Crystal & Space group & Method & Remark & Magnetic moment per atom [μ_B/atom] \\
\hline
Rh$_3$Y & Pm$\bar{3}$m & PBE & - & 0.00 \\
MnNbGe & P$\bar{6}$2m & r2SCAN & - & 0.00 \\
Gd3BiO4I4 & Amm2 & r2SCAN+rVV10 & the magnetic order is undecided & 0.00 \\
FeLi$_4$O$_5$ & I4/m & r2SCAN+U & - & 0.45 \\
Pt$_3$YB & P$\bar{6}$m2 & r2SCAN & - & 0.00 \\
marcasite-type RuAs2 & Pnnm & PBE & - & 0.00 \\
MnBaAs$_2$ & Cmcm & r2SCAN & - & 0.00 \\
Cs$_2$SbAs$_2$ & Fmmm & r2SCAN & - & 0.00 \\
N$_2$H$_4$S$_6$Cl$_8$ & C2 & r2SCAN+D4 & - & 0.00 \\
TiNa$_4$O$_4$ & P$\bar{1}$ & r2SCAN & - & 0.00 \\
Ir$_4$KGe$_2$ & Cmmm & r2SCAN & - & 0.00 \\
MoAlCl$_6$ & P2/c & r2SCAN+rVV10 & - & 0.00 \\
VCoRbO$_4$ & P6$_3$ & r2SCAN+U & - & 0.00 \\
IrNiSr$_2$O$_6$ & P2$_1$/c & r2SCAN & - & 0.50 \\
CsLiCl2 & P4/nmm & r2SCAN0 & - & 0.00 \\
K4Li6Cd2S7 & I-4m2 & r2SCAN+rVV10 & - & 0.00 \\